First-principles data

Within HSE, LaZn<sub>2</sub>Al<sub>2</sub> (P4/mmm) (at the lattice parameters of SrZn<sub>2</sub>Al<sub>2</sub>) is found to have a density of states within about 0.2 eV of the Fermi level of 0.211 states/eV per atom.

Cu<sub>3</sub>Ni<sub>3</sub>Sn<sub>2</sub> (Fmmm) was studied in vdW-DF2, where its formation energy equals 0.07 eV per atom.

Ag<sub>2</sub>GaBS<sub>4</sub> (I-4) was studied in r²SCAN (remark: without LO-TO splitting), where its highest zone-center phonon frequency equals 603 cm⁻¹.

RbMgAsBrCl<sub>5</sub> (P1) was studied in GGA-PBEsol, where its mean electron effective mass equals 1.50 electron masses.

ScGaAl<sub>2</sub>N<sub>4</sub> (P-42m) was studied in PET-MAD-S 1.6+D3(BJ) (machine-learned potential), where its elastic constant C44 equals 126.3 GPa, its Poisson's ratio (Hill average) equals 0.293, its longitudinal speed of sound in a polycrystal equals 8.645 km/s, its transverse speed of sound in a polycrystal equals 4.677 km/s and its elastic Debye temperature equals 688.0 K.

Within mBEEF, BeCu<sub>2</sub>SiTe<sub>4</sub> (I-42m) (remark: doubtful: it includes the strain energy of another functional's geometry) is found to have a formation energy of -0.20 eV per atom.

NiSi<sub>2</sub> (Fm-3m) (+2.4% biaxial strain parallel to (111)) was studied in PBEsol+DMFT, where its largest lasting moment of a d shell in the paramagnet equals 0.034 μB, its largest instantaneous moment of a d shell equals 0.980 μB and its mass enhancement of the quasiparticles equals 1.069.

Within TASK, Nowotny–Juza LiZnAs (at p = 3 GPa) is found to have a theoretical smallest direct gap of 2.180 eV. Experiment gives LiZnAs (F-43m) at ambient pressure a band gap of 1.5 eV (direct).

Within r2SCAN-L, Ti<sub>3</sub>Cu<sub>2</sub>Pd (P4/mmm) is found to have a theoretical band gap of 0.00 eV.

Within HSE, chalcopyrite AgInS2 (I-42d) is found to have a lattice constant a of 5.915 Å, a lattice constant c of 11.35 Å, a density of 4.797 g/cm³, a mean distance to the nearest neighbour of 2.502 Å and a mean distance from In to its 4 nearest neighbours of 2.476 Å. In the lab, it shows a = 5.87 Å (chalcopyrite) and a density of 5 g/cm³ (chalcopyrite, low-temperature form).

Within r²SCAN, Zr<sub>2</sub>CuSb<sub>3</sub> (P-4m2) (remark: doubtful: the average over energy may be far from the value at the Fermi level itself, and can even change the other way) is found to have a density of states within about 0.2 eV of the Fermi level of 0.489 states/eV per atom.

Within AM05, Mg2ScPd3 (P4/mmm) is found to have a density of states within about 0.2 eV of the Fermi level of 0.470 states/eV per atom.